## Ni4AuIn in C2/m, on the lattice of Pd4AuIn
vdW-DF-C09 results
net moment: 0.2 μB per atom